Simulation summary

Hf6ON2 (P-31m) by r2SCAN => intrinsic resistivity at 300 K 109.3 μΩ·cm
Sr₃Mg₇Ga₄ (Immm) by r2SCAN => intrinsic resistivity at 300 K 39.4 μΩ·cm
Ba₂NiSi₃ (P-62m) by PBEsol => intrinsic resistivity at 300 K 62.8 μΩ·cm
Hf₂TaSi₂ (P4/mbm) by r2SCAN => intrinsic resistivity at 300 K 15.6 μΩ·cm
Nd2NiAl4Ge2 (I4/mmm) by r2SCAN => intrinsic resistivity at 300 K 26.7 μΩ·cm
Zr₈Sn₄CN₃ (P-3m1) by r2SCAN => intrinsic resistivity at 300 K 21.4 μΩ·cm
Heusler MgNi₂Sb by r2SCAN => intrinsic resistivity at 300 K 19.3 μΩ·cm
Li₂CuAs (P6₃/mmc) by r2SCAN => intrinsic resistivity at 300 K 38.7 μΩ·cm